Calculations on N substituting for Se (next to 3 Mo) in MoWS2Se2 (P3m1) (1 in 8) with DFT-LDA (remark: doubtful: it includes the strain energy of another functional's geometry) yield a ΔE$_{sub}$ of 0.3 eV.
Calculations on the ilmenite-type LiAsO$_3$(11-20) surface (9.6 Å film) with revPBE+D3(BJ) yield an electron affinity of 4.5 eV.
Calculations on the Co$_2$PBr(11-20) surface (P-6m2) (8.0 Å film) with DFT (PBEsol) yield a mean nearest-neighbour distance of 2.203 Å, a vertical distance between the film's topmost and bottommost nuclei of 7.941 Å and a minimum nearest-neighbour distance of 2.121 Å.
With PW91, we obtain for AlInPAs (R3m) a calculated width of the largest electronic gap close to E$_F$ of 1.405 eV and a calculated highest occupied to lowest unoccupied eigenvalue gap of 1.405 eV.
With r2SCAN meta-GGA, we obtain for the $\mathrm{V_{P}}^{0}$ defect (site 2 of 2) in Al$_6$P$_5$N (P31m) (36-atom cell) (remark: doubtful) a calculated width of the largest electronic gap close to E$_F$ of 1.050 eV.
With DFT (PBE), we obtain for a (010) film of TiSi (about 10 Å thick, with Hf for the outermost Ti) a workfunction of 3.4 eV.
Calculations on a two-dimensional crystal of ZrHfSeS$_2$O$_3$ with DFT-LDA (remark: doubtful) yield an electron affinity of 4.5 eV.
With PBE+D3, we obtain for the $\mathrm{V_{O}}^{0}$ defect (site 4 of 4) in GeSi$_3$O$_8$ (C2) (24-atom cell, from the pure elements) (remark: doubtful: it includes the strain energy of another functional's geometry) a defect formation energy of 5.0 eV.
With DFT (PBEsol), we obtain for the GeP$_3$(10-11) surface (R-3m) (10.3 Å film) a specific surface energy of 0.6 J m-2.
With DFT-LDA, we obtain for the orthorhombic PtGe(001) surface (9.1 Å film) a workfunction of 4.9 eV.
With DFT (PBE), we obtain for the α-MoSi$_2$(001) surface (7.8 Å film) a workfunction of 4.4 eV. Experiment gives MoSi2 (I4/mmm) a work function of 4.73 eV.
With DFT-LDA, we obtain for the AlGaNP(11-20) surface (P3m1) (5.3 Å film) a calculated minimum direct band gap of 1.191 eV.
Calculations on a (001)-oriented film of VC (about 8 Å thick, with Ti for the outermost V) with rev-vdW-DF2 yield a DOS within ~0.2 eV of E$_F$ of 0.351 states/eV per atom.
With DFT-LDA, we obtain for the $\mathrm{Te_{Se}}$ defect in Pb$_3$S$_2$Se (P-3m1) (1 in 4) (remark: doubtful) a ΔE$_{sub}$ of 0.5 eV.
Calculations on SnHgTi$_2$ (Pmmm) with PET-OMat-S (machine-learned potential) yield a lowest zone-centre optic mode frequency (negative when imaginary) of 65.92 cm⁻¹.
With r2SCAN+rVV10, we obtain for the CoLiF$_4$(010) surface (P2$_1$/c) (4.8 Å film) (remark: not the ground state; doubtful: it includes the strain energy of another functional's geometry) a specific surface energy of 0.6 J m-2.
Calculations on HfTi3S7O (Amm2) with SevenNet-l3i5 (machine-learned potential) yield a formation energy of -1.4 eV per atom.
With SCAN, we obtain for the InAlSbBi(11-20) surface (R3m) (4.6 Å film) (remark: doubtful: it includes the strain energy of another functional's geometry) a specific surface energy of 0.4 J m-2.
With DFT (PBEsol), we obtain for the $\mathrm{Co_{Cu}}$ defect in CuNaO (I4/mmm) (1 in 12) a maximum spin magnetic moment on a single atom of 1.753 Bohr magnetons.
Calculations on GaAlNi$_{12}$Si$_2$ (I4/mmm) with revTPSS (remark: doubtful) yield a DOS within ~0.4 eV of E$_F$ of 0.716 states/eV per atom.
With DFT (PBEsol), we obtain for the NiPd$_2$Co(110) surface (Pmmm) (4.3 Å film) a mean nearest-neighbour distance of 2.467 Å, a vertical distance between the film's topmost and bottommost nuclei of 2.260 Å and a minimum nearest-neighbour distance of 2.362 Å.
With DFT (PBE), we obtain for Ti$_2$SO (Imm2) a cell volume per atom of 13 Å³/atom.
With DFT (PBEsol), we obtain for the $\mathrm{Al_{i}}^{0}$ defect in AlIn$_3$O$_6$ (R3) (40-atom cell) a maximum change in position of a host atom of 1.796 Å.
With r2SCAN meta-GGA, we obtain for a sheet of TiAsI (P3m1) (2 layers) (remark: doubtful) an ionization potential (IP) of 5.9 eV.